Calculated properties

| compound | space group | method | heat of formation [eV per atom] |
|---|---|---|---|
| La3Ag4Au4 | Immm, no. 71 | r2SCAN | -0.55 |
| Mg3RhAl3Ge2 | P-62m, no. 189 | r2SCAN | -0.41 |
| Nb4SiSb2 | I4/mcm, no. 140 | r2SCAN | -0.53 |
| CsInNpSe3 | P21/m, no. 11 | r2SCAN+rVV10 | -1.38 |
| Fr2MnI4 | P21/m | r2SCAN+U+rVV10 | -1.38 |
| In5Ga2Bi5 | C2/m, no. 12 | r2SCAN+rVV10 | 0.09 |
| Ba8Pd3Au | R-3m | r2SCAN+rVV10 | -0.44 |
| Co2PdPt3 | P-3m1, no. 164 | r2SCAN | -0.09 |
| CoPtSi4 | P4/mmm | r2SCAN | -0.44 |
| V2Pd6Au | C2/m, no. 12 | r2SCAN | -0.25 |
| KLi6RuO6 | R-3m, no. 166 | r2SCAN | -1.85 |
| Ti3Mn2Cu | P4/mmm, no. 123 | r2SCAN | -0.12 |
| NaFeF6 | P42nm, no. 102 | r2SCAN+U | -2.17 |
| SrGeRuO6 | P-31c, no. 163 | r2SCAN | -1.79 |
| Rb2YInCl6 | P21/c | r2SCAN+rVV10 | -2.23 |
| BaAg2Zn3 | Cmcm, no. 63 | r2SCAN | -0.20 |
| ScCoZn | Pnma, no. 62 | r2SCAN | -0.22 |
| C6H9N3O2 | P212121, no. 19 | r2SCAN+rVV10 | -0.33 |
| CaRh4B | P6/mmm | r2SCAN | -0.38 |
| Sr2Pd3Ge5 | Ibam | r2SCAN | -0.64 |
| Sn5Se4S | I4/mmm | r2SCAN+rVV10 | -0.43 |
| Rb2PtCl4F2 | I4/mmm, no. 139 | r2SCAN+rVV10 | -1.80 |
| CsCo2S2 | I4/mmm, no. 139 | r2SCAN | -0.72 |
| Rb3PuF6 | P21/c, no. 14 | r2SCAN+U | -3.42 |
| K2Sc2ZrTe6 | C2/m, no. 12 | r2SCAN+rVV10 | -1.36 |
| BaErCuTe2Se | Cmcm, no. 63 | r2SCAN+rVV10 | -1.60 |
| Ba4PtZn3 | Pmm2, no. 25 | r2SCAN | -0.37 |
| Cs4KPu3O12 | Immm, no. 71 | r2SCAN | -2.45 |
| Cs3CaCu2F9 | P-3m1 | r2SCAN | -2.76 |
| Ag2TiTe3 | P21/m, no. 11 | r2SCAN+rVV10 | -0.39 |
| Lu3NiGa5 | P-62m, no. 189 | r2SCAN | -0.71 |
| Cs2TlRuF6 | Fm-3m, no. 225 | r2SCAN | -2.41 |